DFT results

We ran DFT-HSE06 on a Ru-for-Hf substitution in monoclinic HfO2 (charge +1, spin 3/2, about C1 symmetry, nucleus: O with 1 Ru at 1.87 Å and 2 Hf at 2.13 to 2.20 Å, 1.87 Å from the atom with the most spin) and found that its l = 1 component of the spin population in the atom's PAW sphere is 0.158 electrons.
When the N-P pair (N_O–P_Si) in low quartz (SiO2) (charge -1, spin 1/2, about C1 symmetry, nucleus: O with 1 Si at 1.60 Å and 1 P at 1.71 Å, 1.71 Å from the atom with the most spin) is calculated with DFT-HSE06 (remark: this charge is never the stable one), the l = 1 component of the spin population in the atom's PAW sphere is 0.132 electrons.